formula  space group  method  remark  result
Ca2AuCu3  Cm  PBEsol  without LO-TO splitting  top zone-centre optical mode 214 1/cm
tetragonal AuMoTi  P4/nmm, #129  PBEsol  -  phonon contribution to the basal-plane electrical resistivity at room temperature 13.38 μΩ cm; c-axis ρe-ph at room temperature 17.05 μΩ cm; EPC constant λ 0.248; electron mean free path λ (300 K) 10.16 nm